Simulation summary

crystal  symmetry  case  method  remark  result
aqueous cleavage of the Si-O bond of Si(OH)2-O in the ring Si(OH)2O(SiH2O)3 (a cluster model of SiO2) by water (helped by H3PO4)  -  3 further explicit waters, etchant at 1 mol/L, an alternative to the lowest path found, associative path  r2SCAN-D4/SMD//B3LYP-D4  this method missed its lab check  ΔG‡(25 °C, largest rise from reactants or any earlier minimum) 84.4 kJ mol⁻¹
Al3 Sc1  Pm-3m, no. 221  W diffusion via vacancies, on Al's site, paired with a vacancy of Al  optB86b-vdW on r2SCAN geometries  the same calculation in r2SCAN missed its lab check  activation energy of diffusion at a fixed vacancy concentration 2.02 eV
reaction Ni(Cp)* + O* → Ni* + cyclo[CH(O)CHCHCHCH]* on Ni(111)  -  -  harmonic transition-state theory on optB88-vdW//rev-vdW-DF2  the same calculation in rev-vdW-DF2 missed its lab check on barriers; the path may rise further; only an estimate, as no saddle converged  log10(kf/s⁻¹) at 200 °C, per site at unit coverages -4.8; log10(kf/s⁻¹) at 300 °C, per site at unit coverages -2.0; log10(kf/s⁻¹) at 400 °C, per site at unit coverages 0.0; base-10 logarithm of the per-site reverse rate constant in s⁻¹ at 300 °C and unit coverages 10.1
perovskite-phase SrTiO3 with Hf occupying 1 of the Ti sites in 4 formula units  -  (001) film at +1% biaxial strain, space group P1  GGA-PBEsol  not checked against measurements; for one orientation of the dopants  strain energy referenced to the fully relaxed, stress-free cell 16.1 meV per formula unit; average in-plane normal stress (positive in tension) 2.8 GPa
a-InGaZnO4 at a low density of 5.24 g/cm³  -  Zn atom (bonded to 4 O; to 5 O without the defect; 3.84 Å from the defect) at an O vacancy (charge +2; the missing O was bonded to 2 In and 1 Zn; nearest metals In at 2.0 Å, In at 2.1 Å, Zn at 2.3 Å, Ga at 3.1 Å and Zn at 3.2 Å)  r²SCAN  such values missed their lab check; a learned potential made the glass; includes a lasting rearrangement of the glass  QCC C_Q for Zn-67 -28.7 MHz; quadrupole asymmetry parameter η 0.78
CH3N(CH)CH2 adsorbed on Al/Rh-terminated RhAl(110)  -  -  RPBE//rev-vdW-DF2  the same calculation in rev-vdW-DF2 missed its lab check  formation energy referenced to gas-phase CH4, NH3 and H2 4.38 eV
amorphous In-Zn mixed oxide with a molar In-to-Zn ratio of 1:3  -  Zn atom (bonded to 4 O; to 5 O without the defect; 2.45 Å from the defect) at an O vacancy (charge +2; the missing O was bonded to 2 In and 2 Zn; nearest metals Zn at 1.8 Å, Zn at 2.4 Å, In at 2.6 Å, Zn at 2.6 Å and In at 2.7 Å)  LAK on r2SCAN geometries  such values missed their lab check; a learned potential made the glass  QCC C_Q for Zn-67 22.1 MHz
the transition state of the gas-phase protolysis MoCl5 + CH3OH → Mo(CH3O)Cl4 + HCl  -  doublet path  ωB97X-D3(BJ)  -  imaginary frequency magnitude 903 cm⁻¹; q_Hirshfeld (first reactant fragment) -0.07 e; fragment spin population of reactant 1 1.00
tungsten–osmium neutral-atom pair in isolation  -  lowest electronic state found, head-on collision, by centre-of-mass energy  scalar-relativistic ωB97M-V  not checked against measurements; lacks spin-orbit coupling, which matters here  r_min(E = 1 eV) 1.726 angstrom; r_min(E = 3 eV) 1.676 angstrom; r_min(E = 10 eV) 1.565 angstrom; r_min(E = 30 eV) 1.410 angstrom; r_min(E = 100 eV) 1.195 angstrom
HfO2 (Pca2₁) doped with Ti at 25% of the cation sublattice  -  stress-free, one quasi-random Hf24Ti8O64 cell, uniform polarization reversal with oxygen crossing the cation planes, through Pbcm  LDA  not checked against measurements  transition-state energy for polarization switching, relative to the initial polar state 116.4 meV per formula unit; relative energy of the reversed state (initial state = 0, dopants not redistributed) -1.5 meV per formula unit; c-axis spontaneous polarization, half the polarization change on switching 67.8 μC cm⁻²
amorphous In-Ga mixed oxide with a molar In-to-Ga ratio of 3:1  -  O atom (neighbours In at 2.07 Å (which has 4 O), In at 2.15 Å (6 O), In at 2.20 Å (6 O); 2.83 Å from the defect) at an O vacancy (charge 0; the missing O was bonded to 2 In and 1 Ga; nearest metals Ga at 1.6 Å, In at 2.0 Å, In at 2.2 Å, Ga at 3.0 Å and In at 3.5 Å)  HSE06 ΔSCF on r2SCAN geometries  not checked against measurements; a learned potential made the glass  O 1s chemical shift in binding energy, referenced to the average of all O sites in the defect-free film -0.24 eV
first transition state in the aqueous cleavage of the Sn-O bond of Sn(OH)3-OZn(OH)(H2O)2 (a cluster model of an oxide of In, Ga, Zn or Sn, such as IGZO or ITO) by H2O2 (keeping its O-O bond)  -  3 further explicit waters, etchant at 1 mol/L, a path on which the metal first binds the new group; at this point: Sn-O forms and H transfer  B3LYP-D4/C-PCM  -  r(Sn–O_leaving) 2.073 angstrom; imaginary frequency magnitude 82 cm⁻¹; Sn-O distance (forming bond) 3.137 angstrom; ∠(incoming group···central atom–leaving group) 80 degrees
w-Al0.67Sc0.33N(0001) capacitor (Al(111) electrodes, shorted, V = 0)  -  8 cation planes thick, ordered alloy with zigzag chains of the rarer cation, fcc Al strained to fit the film, abrupt single-domain model, with 2/3 N added for each outermost cation at its top interface  r2SCAN+rVV10  not checked against measurements; an electrode reconstructed; such voltages were far off in lab checks, mostly with the wrong sign  built-in potential Vbi (n-type Schottky barrier at the top electrode minus that at the bottom, at D = 0) -0.02 V
perovskite polymorph of SrZrO3  -  stress-free, space group Pnma, pseudocubic axes a ≤ b ≤ c, single domain at 0 K and fixed strain  LDA  not checked against measurements  εr along a between E = −1 and +1 MV/cm 35.1; electric-field-induced polarisation in the a direction at 1 MV/cm 3.02 μC cm⁻²; a-axis stored energy density U at 1 MV/cm 1.50 J/cm³
CHCHCHC(CH)CHC(a) → CCHCHC(CH)CHC(a) + H(a) on the Ru(0001) facet  -  -  optB88-vdW//rev-vdW-DF2  the same calculation in rev-vdW-DF2 missed its lab check  Ea from the adsorbed reactant 0.27 eV
amorphous oxide with a metal composition of In:Ga:Zn = 2:3:1  -  Zn atom (bonded to 4 O; 3.10 Å from the defect) at an O vacancy holding two H (charge 0; as two H on metals; the missing O was bonded to 1 In and 2 Ga; nearest metals Ga at 1.8 Å, In at 2.1 Å, Ga at 2.5 Å, Zn at 3.3 Å and Ga at 3.4 Å)  LAK on r2SCAN geometries  such values missed their lab check; a learned potential made the glass  QCC C_Q for Zn-67 -23.7 MHz
reaction Co(Me-amd)* → Co* + Me-amd* on Al/Co-terminated CoAl(110)  -  Me-amd: N,N'-dimethylacetamidinate  harmonic transition-state theory on r2SCAN+rVV10//rev-vdW-DF2  the same calculation in rev-vdW-DF2 missed its lab check on barriers; the energy of spin polarization is rev-vdW-DF2's; the program warned about an electronic state; may be too high, as its change with spin is borrowed; the slab's lower magnetic state isn't used  200 °C forward rate constant, log10(k/s⁻¹) 7.8; 300 °C forward rate constant, log10(k/s⁻¹) 8.7; 400 °C forward rate constant, log10(k/s⁻¹) 9.4; base-10 logarithm of the per-site reverse rate constant in s⁻¹ at 300 °C and unit coverages 7.4
an N vacancy in a stack of amorphous SiO2 between TaN(001) electrodes with 4.0 more O per nm²  -  4.4 Å inside the electrode from interface 1, at a site bonded to 6 Ta, 8.0×10¹³ per cm²  r²SCAN  one site in one model; not checked against measurements  E_f(EF,electrode) relative to molecular N2 0.31 eV
a free-standing (100) film of 6 cation layers cut from rutile (P42/mnm) TiO2  -  2×2 cell, with 3 NH3 taken up on each face per 54 Å² cell  r2SCAN+rVV10  -  average adsorption energy E_ads per NH3 molecule, referenced to the clean slab (negative if favourable) -1.170 eV
gas-phase EI fragmentation MoCl3I + e⁻ → [MoCl2I]⁺ + Cl + 2e⁻  -  -  CCSD(T)//ωB97X-D3(BJ)  not checked against measurements; some of this molecule's thresholds have a large triples correction  thermochemical onset at 0 K 12.04 eV
single H2O inserted into amorphous In-Ga-Zn oxide (1:3:6 cation ratio) as an intact molecule or an OH pair  -  mean over sites beside voids, Fermi level at the conduction band minimum, against water vapour  HSE06 (relaxed in HSE06)  a learned potential made the glass; not checked against measurements, and a related check on crystals missed; without dispersion  formation energy (charge 0, as two hydroxyls) -0.99 eV; formation energy (charge 0, as a whole molecule) -0.54 eV
AlN(0001) with 0.75 ML NH2 + 0.25 ML NH3 on the surface Al atoms  -  inhibitor layer of butylphosphonic acid (bound by BuPO3H2 → PC4H10O3* + H*), 1.00 nm² cell  HSE06-D3(BJ)//r2SCAN+rVV10  r2SCAN+rVV10 missed its lab check on layers' densities and losses; the polar slab has an unscreened field; this layer may not form  ΔE_rxn per added molecule, 0 → 1 nm⁻² -1.65 eV; ΔE_rxn per added molecule, 1 → 2 nm⁻² -1.88 eV; ΔE_rxn per added molecule, 2 → 3 nm⁻² -1.55 eV; ΔE_rxn per added molecule, 3 → 4 nm⁻² -1.62 eV; ΔE_rxn per added molecule, 4 → 5 nm⁻² -0.61 eV
B2 Cu5 Pd5  F-43m, no. 216  r2SCAN structure  GGA-PBEsol  -  ρλ at constant λ 22.3 ×10⁻¹⁶ Ω m²
amorphous In-Ga-Zn oxide (In:Ga:Zn = 2:1:2)  -  O atom (of a hydroxyl; neighbours Zn at 1.92 Å (which has 4 O), In at 2.18 Å (5 O); H at 0.990 Å; 0.99 Å from the defect) at interstitial H (charge +1; as a hydroxyl; nearest metals Zn at 2.4 Å, In at 2.5 Å, Ga at 2.5 Å, Ga at 2.5 Å and Zn at 2.6 Å), 1 eV broadening, energy scale calibrated to ZnO's measured peak  r2SCAN with a full core hole  not checked against measurements; a learned potential made the glass  O K-edge XANES peak cross-section (only peak) 1.54 Mb